Simulation summary

Task: estimate the r2SCAN+rVV10 result for AlSbO₃ (P2₁2₁2₁).
Answer: electron effective mass 1.70 m0

Q: What does r2SCAN+rVV10 give for Cs₂Te₅ (Cmcm)?
A: The electron effective mass is 0.35 m0.